First-principles data

Calculations on Mg3Ag4In (R-3m) with r2SCAN yield a bulk modulus of 75 GPa.

With r2SCAN+rVV10, we obtain for Pd4PbGeAs2 (Pm) a bulk modulus of 113 GPa.

Calculations on praseodymium dodecaboride (Fm-3m) with r2SCAN yield a bulk modulus of 220 GPa.

With r2SCAN, we obtain for WAl (P4/nmm) a bulk modulus of 200 GPa.